Calculations on Ag2In2TeSe3 [C2, monoclinic] with the study of doping limits (r2SCAN+rVV10, against HSE06's band edges) yield a n-type doping limit below the conduction-band bottom of -0.07 eV and a p-type doping limit above the valence-band top of 0.14 eV.
With the study of doping limits (r2SCAN, against HSE06's band edges), we obtain for KInTe2 [I4/mcm] a n-type doping limit below the conduction-band bottom of -0.14 eV.
Calculations on Cd2Sn2Sb3As [C2, monoclinic] with the study of doping limits (r2SCAN+rVV10, against HSE06's band edges) yield a n-type doping limit below the conduction-band bottom of -0.50 eV, a p-type doping limit above the valence-band top of -0.15 eV and a lower doping limit of -0.50 eV.
Calculations on InGa3Sb3As [P3m1, trigonal] with the study of doping limits (r2SCAN+rVV10, against HSE06's band edges) yield a n-type doping limit below the conduction-band bottom of -0.45 eV and a p-type doping limit above the valence-band top of -0.93 eV.
Calculations on ScSnS2Br [Pnma, orthorhombic] with the study of doping limits (r2SCAN+rVV10, against HSE06's band edges) yield a n-type doping limit below the conduction-band bottom of 0.61 eV.
With the study of doping limits (r2SCAN, against HSE06's band edges), we obtain for BiSbO4 [Pnna, orthorhombic] a n-type doping limit below the conduction-band bottom of 0.05 eV.
With the study of doping limits (r2SCAN, against HSE06's band edges), we obtain for AlN a n-type doping limit below the conduction-band bottom of -0.21 eV, a p-type doping limit above the valence-band top of 0.23 eV and a higher doping limit of 0.23 eV.
Calculations on chalcopyrite BeSnAs2 [I-42d] with the study of doping limits (r2SCAN, against HSE06's band edges) yield a n-type doping limit below the conduction-band bottom of 0.08 eV and a p-type doping limit above the valence-band top of -0.36 eV.